DFT results

crystal & system & functional & remark & result \\
\hline
clean silicon (111) surface with its 2×2 adatom–rest-atom reconstruction & C atom (in C2H6Ga; bonded to 3 H and Ga; one of 2 alike) of reacted GaMe3 (split into C2H6Ga (on Si) and CH3 (on Si)), coverage 0.65 × 10¹⁴ cm⁻² & PBEsol ΔSCF on r2SCAN+rVV10 geometries & not checked against measurements; the real surface's full reconstruction is left out; other products may be lower & core-level C 1s binding-energy shift (relative to C bonded to 3 H and Ga in gaseous GaMe3) -0.94 eV \\
distorted cubic TaN(100) without adsorbates & C atom (bonded to 2 H, N and C; one of 4 alike) of intact adsorbed Zr(NEtMe)4, coverage 0.65 × 10¹⁴ cm⁻² & PBEsol ΔSCF on r2SCAN+rVV10 geometries & not checked against measurements; the thin slab distorts; the surface is metastable, as it has a lower form; the slab is probably too thin, so it may be 0.4 eV off; the hole is probably overscreened in this small cell & core-level C 1s binding-energy shift (relative to C bonded to 2 H, N and C in gaseous Zr(NEtMe)4, after adding the adsorbate-free surface's work function) -0.95 eV \\
amorphous Al2O3 with 7.2 OH per nm² & C atom (bonded to 3 H and N; one of 4 alike) of intact adsorbed Mo(NtBu)2(NMe2)2, coverage 0.45 per nm² & HSE06 ΔSCF on r2SCAN+rVV10 geometries & not checked against measurements; one small patch, and a learned potential made the glass; the surface is metastable, as it has a lower form; at best metastable, as a reacted form is lower; a bond of the surface opens & core-level C 1s binding-energy shift (relative to C bonded to 3 H and N in gaseous Mo(NtBu)2(NMe2)2) -0.05 eV \\
clean In0.5Ga0.5As(110) & C atom (bonded to O and 2 C, and to As of the surface) of intact adsorbed hexafluoroacetylacetone (enol), coverage 0.69 × 10¹⁴ cm⁻² & r2SCAN ΔSCF on r2SCAN+rVV10 geometries & not checked against measurements; the alloy is an ordered stand-in & core-level C 1s binding-energy shift (relative to C bonded to O and 2 C in gaseous Hhfac, 1.31, 1.36 and 1.52 Å from its heavy neighbours) -2.77 eV; initial-state part of the C 1s shift (relative to C bonded to O and 2 C in gaseous Hhfac, 1.31, 1.36 and 1.52 Å from its heavy neighbours) -0.39 eV; final-state (screening) part of the C 1s shift (relative to C bonded to O and 2 C in gaseous Hhfac, 1.31, 1.36 and 1.52 Å from its heavy neighbours) -2.38 eV \\
amorphous SiO2 with 4.1 OH per nm² & C atom (in C2H7O2Si; bonded to 3 H and Si) of the adsorbed product of the step O-SiMe(OMe)2* + H2O → O-SiMe(OH)(OMe)* + MeOH (earlier: SiMe(OMe)3 binds at O-H and loses OMe as MeOH), coverage 0.69 per nm² & r2SCAN ΔSCF on r2SCAN+rVV10 geometries & not checked against measurements; one small patch, and a learned potential made the glass; the surface is metastable, as it has a lower form; the product may have lower forms & core-level C 1s binding-energy shift (relative to C bonded to 3 H and Si in gaseous SiMe(OMe)3) 0.03 eV; initial-state part of the C 1s shift (relative to C bonded to 3 H and Si in gaseous SiMe(OMe)3) 0.50 eV; final-state (screening) part of the C 1s shift (relative to C bonded to 3 H and Si in gaseous SiMe(OMe)3) -0.47 eV \\
bare (111)-oriented palladium surface & C atom (bonded to 3 H and Si; one of 3 alike) of intact adsorbed SiMe3(NMe2), coverage 0.95 × 10¹⁴ cm⁻² & RPBE ΔSCF on r2SCAN+rVV10 geometries & not checked against measurements & core-level C 1s binding-energy shift (relative to C bonded to 3 H and Si in gaseous SiMe3(NMe2), after adding the adsorbate-free surface's work function) -0.86 eV \\
GaN(0001), with NH2 on three in four of the top Ga atoms and NH3 on the rest & C atom (in C2H3O2, which has no bond to the surface; bonded to 3 H and C) of reacted acetic acid (split into C2H3O2 (with no bond to the surface) and H (on N)), coverage 0.95 per nm² & HSE06 ΔSCF on r2SCAN+rVV10 geometries & not checked against measurements; the slab has an unscreened polarization field; other products may be lower & core-level C 1s binding-energy shift (relative to C bonded to 3 H and C in gaseous AcOH) -2.70 eV \\
bare Cu2O(111) & C atom (bonded to 3 H and N; one of 4 alike) of intact adsorbed SiMe2(NMe2)2, coverage 0.81 per nm² & HSE06 ΔSCF on r2SCAN+rVV10 geometries & not checked against measurements; another termination may be more stable; the surface is metastable, as it has a lower form & core-level C 1s binding-energy shift (relative to C bonded to 3 H and N in gaseous SiMe2(NMe2)2) -0.09 eV \\
amorphous HfO2 bearing 6.7 OH groups per square nanometer & C atom (in a molecule with no bond to the surface; bonded to H, C and S; one of 2 alike) of intact adsorbed thiophene, coverage 0.84 × 10¹⁴ cm⁻² & r2SCAN ΔSCF on r2SCAN+rVV10 geometries & not checked against measurements; one small patch, and a learned potential made the glass & core-level C 1s binding-energy shift (relative to C bonded to H, C and S in gaseous thiophene) -1.09 eV; initial-state part of the C 1s shift (relative to C bonded to H, C and S in gaseous thiophene) 0.15 eV; final-state (screening) part of the C 1s shift (relative to C bonded to H, C and S in gaseous thiophene) -1.24 eV \\
SiO2/4H-SiC (polar faces) & C atom (bonded to 4 Si at 1.79 to 1.86 Å; 2.5 Å from the defect's centre; 1.6 Å into the 4H-SiC from the interface at the Si face (0001) of 4H-SiC) at a C dangling bond (backed by three Si, a C adatom over a second-layer C) with N in place of the C (charge -1; spin moment 1 μB; 0.3 Å into the amorphous SiO2 from the interface at the Si face (0001) of 4H-SiC) in a stack & r2SCAN ΔSCF on HSE06 geometries & atoms' shifts narrowly missed their lab check; one small model of the interface; the mean of any spin-split line; its carriers may lie in a trap of the stack's own; atoms move off their sites & core-level C 1s binding-energy shift (relative to the same atom without the defect) 0.09 eV \\
0.5 ML O(3-fold hollow)/Mo(110)-(2×1) & C atom (bonded to 2 H and 2 C; one of 2 alike) of intact adsorbed tricarbonyl(1,3-cyclohexadiene)ruthenium, coverage 0.89 × 10¹⁴ cm⁻² & RPBE ΔSCF on r2SCAN+rVV10 geometries & not checked against measurements; a bond of the surface opens; the hole is probably overscreened in this small cell; a charge-transfer final state, so the main line may lie higher & core-level C 1s binding-energy shift (relative to C bonded to 2 H and 2 C in gaseous Ru(chd)(CO)3, after adding the adsorbate-free surface's work function) -0.43 eV \\
ZrO2(001) (monoclinic, fluorinated, bridging F: 7.5 nm⁻²) & C atom (in C3H9Si; bonded to 3 H and Si; C-Si 1.87 Å) of reacted SiMe3Cl (split into C3H9Si (on O) and Cl (on Zr)), coverage 0.93 × 10¹⁴ cm⁻² & HSE06 ΔSCF on r2SCAN+rVV10 geometries & not checked against measurements; other products may be lower & core-level C 1s binding-energy shift (relative to C bonded to 3 H and Si in gaseous SiMe3Cl) -0.59 eV \\
(0001)-oriented β-Si3N4 with surface concentrations of 6.0 × 10¹⁴ NH2/cm² and 6.0 × 10¹⁴ NH/cm² & C atom (in C4H13N2Si; bonded to 3 H and C; one of 3 alike) of the adsorbed product of the step N-SiH2(NHtBu)* + NH2 → N-SiH(NH2)(NHtBu)* + H (earlier: SiH2(NHtBu)2 binds at N-H and loses NHtBu as tBuNH2), coverage 0.67 × 10¹⁴ cm⁻² & r2SCAN ΔSCF on r2SCAN+rVV10 geometries & not checked against measurements; the product may have lower forms & core-level C 1s binding-energy shift (relative to C bonded to 3 H and C in gaseous SiH2(NHtBu)2) -1.06 eV; initial-state part of the C 1s shift (relative to C bonded to 3 H and C in gaseous SiH2(NHtBu)2) -0.35 eV; final-state (screening) part of the C 1s shift (relative to C bonded to 3 H and C in gaseous SiH2(NHtBu)2) -0.71 eV \\
gaseous methanesulfonic acid (MeSO3H) & C atom (bonded to 3 H and S), isolated molecule & all-electron r2SCAN ΔSCF on r2SCAN+rVV10 geometries & - & core-level C 1s binding-energy shift (relative to C bonded to 4 H in gaseous CH4) 1.28 eV \\
Ru(0001), with a quarter layer of O in hcp hollows (2×2) & C atom (in C6H5S; bonded to H and 2 C, and to Ru of the surface; C-C 1.44 to 1.45 Å, C-surface Ru 2.20 Å; one of 3 alike) of reacted PhSH (split into C6H5S (on O and Ru) and H (on Ru)), coverage 0.99 per nm² & PBEsol ΔSCF on r2SCAN+rVV10 geometries & not checked against measurements; other products may be lower & core-level C 1s binding-energy shift (relative to C bonded to H and 2 C in gaseous PhSH, a mean over 3 such atoms, after adding the adsorbate-free surface's work function) -1.01 eV \\
bare (111)-oriented rhodium surface & C atom (in C2H6N; bonded to 3 H and N; one of 2 alike) of the adsorbed product of the step SiMe3* → SiMe2* + Me* (earlier: SiMe3(NMe2) dissociates at its bond to NMe2), coverage 1.01 × 10¹⁴ cm⁻² & r2SCAN ΔSCF on r2SCAN+rVV10 geometries & not checked against measurements; the product may have lower forms & core-level C 1s binding-energy shift (relative to C bonded to 3 H and N in gaseous SiMe3(NMe2), after adding the adsorbate-free surface's work function) -0.98 eV; initial-state part of the C 1s shift (relative to C bonded to 3 H and N in gaseous SiMe3(NMe2), after adding the adsorbate-free surface's work function) 1.71 eV; final-state (screening) part of the C 1s shift (relative to C bonded to 3 H and N in gaseous SiMe3(NMe2), after adding the adsorbate-free surface's work function) -2.69 eV \\
bare Cu(100) & C atom (bonded to H and 2 O) of intact adsorbed HCOOH, coverage 0.99 per nm² & PBEsol ΔSCF on r2SCAN+rVV10 geometries & not checked against measurements & core-level C 1s binding-energy shift (relative to C bonded to H and 2 O in gaseous HCOOH, after adding the adsorbate-free surface's work function) -3.38 eV \\
amorphous InGaZnO4 with 6.9 OH per nm² & C atom (in C12H33HfN4; bonded to 3 H and C; one of 4 alike) of reacted Hf(NEtMe)4 (turned into C12H33HfN4 (with H from the slab, on Ga and O)), coverage 0.43 per nm² & HSE06 ΔSCF on r2SCAN+rVV10 geometries & not checked against measurements; one small patch, and a learned potential made the glass; the surface is metastable, as it has a lower form; other products may be lower & core-level C 1s binding-energy shift (relative to C bonded to 3 H and C in gaseous Hf(NEtMe)4) -0.40 eV \\
bare (110) surface of rutile TiO2 & C atom (in C5H7O2; bonded to 3 H and C; one of 2 alike) of reacted acetylacetone (enol) (split into C5H7O2 (on Ti) and H (on O)), coverage 0.87 × 10¹⁴ cm⁻² & HSE06 ΔSCF on r2SCAN+rVV10 geometries & not checked against measurements; other products may be lower & core-level C 1s binding-energy shift (relative to C bonded to 3 H and C in gaseous Hacac, a mean over 2 such atoms) -0.17 eV \\
4H-CSi & phosphorus–chlorine defect pair (PSi–ClC), 4H polytype, charge +2, on the C site with 4 Si at 1.89 Å and the Si site with 4 C at 1.89 to 1.90 Å, atom: C with 1 P at 1.80 Å and 3 Si at 1.91 to 1.92 Å, 1.8 Å from the defect & PBEsol ΔSCF on r2SCAN geometries & such values missed their lab check & core-level C 1s binding-energy shift (relative to the same site in the perfect crystal) 1.33 eV; core-level C 1s binding-energy shift (relative to the mean over C's sites in the perfect crystal) 1.31 eV \\
Cl/Si0.5Ge0.5(100)-(2×1) with two Cl per dimer, one on each atom & C atom (in C5H5Mg; bonded to H, 2 C and Mg; one of 5 alike) of reacted MgCp2 (turned into C10H10ClMg (with Cl from the slab, on Cl and Si)), coverage 0.82 × 10¹⁴ cm⁻² & r2SCAN ΔSCF on r2SCAN+rVV10 geometries & not checked against measurements; one random arrangement of the alloy; other products may be lower & core-level C 1s binding-energy shift (relative to C bonded to H, 2 C and Mg in gaseous MgCp2) -0.62 eV; initial-state part of the C 1s shift (relative to C bonded to H, 2 C and Mg in gaseous MgCp2) 0.46 eV; final-state (screening) part of the C 1s shift (relative to C bonded to H, 2 C and Mg in gaseous MgCp2) -1.08 eV \\
Ge(100)-(2×1):H,SH with one of each on every dimer and all SH along the same edge of the row & C atom (in C2H5Zn; bonded to 3 H and C) of the adsorbed product of the step S-H* + ZnEt2 → S-ZnEt* + C2H6, coverage 0.78 × 10¹⁴ cm⁻² & HSE06 ΔSCF on r2SCAN+rVV10 geometries & not checked against measurements; the product may have lower forms & core-level C 1s binding-energy shift (relative to C bonded to 3 H and C in gaseous ZnEt2) -1.04 eV \\
gaseous (dimethylamino)silane (SiH3(NMe2)) & C atom (bonded to 3 H and N; one of 2 alike), isolated-molecule calculation & all-electron r2SCAN ΔSCF on r2SCAN+rVV10 geometries & - & core-level C 1s binding-energy shift (relative to C bonded to 4 H in gaseous CH4) 0.69 eV \\
clean InAs(110) & C atom (in C2H6In; bonded to 3 H and In; one of 2 alike) of the adsorbed product of the step InMe3 → InMe2* + Me*, coverage 0.64 × 10¹⁴ cm⁻² & HSE06 ΔSCF on r2SCAN+rVV10 geometries & not checked against measurements; the product may have lower forms & core-level C 1s binding-energy shift (relative to C bonded to 3 H and In in gaseous InMe3) -0.86 eV \\
gaseous 2,3-dimethyl-1,3-butadiene (dmbd) & C atom (bonded to 2 H and C; one of 2 alike), isolated-molecule calculation & all-electron r2SCAN ΔSCF on r2SCAN+rVV10 geometries & - & core-level C 1s binding-energy shift (relative to C bonded to 4 H in gaseous CH4) -1.20 eV \\
clean TiN(100) & C atom (in C4H10N; bonded to 3 H and C; one of 2 alike) of the adsorbed product of the step SiH2(NEt2)2 → SiH2(NEt2)* + NEt2*, coverage 0.86 × 10¹⁴ cm⁻² & r2SCAN ΔSCF on r2SCAN+rVV10 geometries & not checked against measurements; the program warned about the relaxation's electronic state; the product may have lower forms; the hole is probably overscreened in this small cell & core-level C 1s binding-energy shift (relative to C bonded to 3 H and C in gaseous SiH2(NEt2)2, after adding the adsorbate-free surface's work function) -1.67 eV; final-state (screening) part of the C 1s shift (relative to C bonded to 3 H and C in gaseous SiH2(NEt2)2, after adding the adsorbate-free surface's work function) -1.73 eV \\
zinc blende BN & sulfur–carbon defect pair (SN–CN), charge 0, atom: C with 4 B at 1.54 to 1.56 Å, part of the defect & r2SCAN ΔSCF & such values missed their lab check & core-level C 1s binding-energy shift (relative to C on N's site at charge -1) 0.91 eV; initial-state part of the C 1s shift (relative to C on N's site at charge -1) 1.00 eV; final-state (screening) part of the C 1s shift (relative to C on N's site at charge -1) -0.09 eV \\
bare zinc-blende ZnS(110) & C atom (bonded to H and 2 C; one of 3 alike) of intact adsorbed pyridine, coverage 0.82 × 10¹⁴ cm⁻² & PBEsol ΔSCF on r2SCAN+rVV10 geometries & not checked against measurements; less sure, as electrons probably drifted into a level that the hole pulls down & core-level C 1s binding-energy shift (relative to C bonded to H and 2 C in gaseous pyridine, a mean over 3 such atoms) -0.08 eV \\
bare Al(111) & C atom (bonded to 3 H and Si; one of 2 alike) of intact adsorbed SiMe2(NMe2)2, coverage 0.91 per nm² & RPBE ΔSCF on r2SCAN+rVV10 geometries & not checked against measurements; the hole is probably overscreened in this small cell & core-level C 1s binding-energy shift (relative to C bonded to 3 H and Si in gaseous SiMe2(NMe2)2, after adding the adsorbate-free surface's work function) -0.54 eV \\
Ir(111), with a quarter layer of O in fcc hollows (2×2) & C atom (bonded to 2 H, N and C; C-N 1.47 Å, C-C 1.52 Å) of intact adsorbed SiH3(NEt2), coverage 0.98 per nm² & PBEsol ΔSCF on r2SCAN+rVV10 geometries & not checked against measurements; at best metastable, as a reacted form is lower & core-level C 1s binding-energy shift (relative to C bonded to 2 H, N and C in gaseous SiH3(NEt2), after adding the adsorbate-free surface's work function) -0.03 eV \\
hydroxylated wurtzite ZnO(0001) surface with 5.6 OH per nm² in bridge sites & C atom (in C4H10AlO; bonded to 3 H and Al) of the adsorbed product of the step O-H* + AlMe2(OiPr) → O-AlMe(OiPr)* + CH4, coverage 0.92 × 10¹⁴ cm⁻² & HSE06 ΔSCF on r2SCAN+rVV10 geometries & not checked against measurements; the slab has an unscreened polarization field; the product may have lower forms & core-level C 1s binding-energy shift (relative to C bonded to 3 H and Al in gaseous AlMe2(OiPr)) -2.93 eV \\
clean NiSi(010) surface (indexed in Pnma with b as the shortest axis) & C atom (bonded to 2 H, N and C; one of 4 alike) of intact adsorbed Zr(NEtMe)4, coverage 0.44 × 10¹⁴ cm⁻² & RPBE ΔSCF on r2SCAN+rVV10 geometries & not checked against measurements; the thin slab distorts; the surface is metastable, as it has a lower form; partly dissociated, with a bond stretched by over 18%; a charge-transfer final state, so the main line may lie higher & core-level C 1s binding-energy shift (relative to C bonded to 2 H, N and C in gaseous Zr(NEtMe)4, after adding the adsorbate-free surface's work function) -0.07 eV \\